Computed values

(001) δ-chromium metal surface, slab thickness = 8.4 Å by HSE → work function Φ 5.03 eV; vs measured: Cr (Im-3m): work function = 4.5 eV (approximate)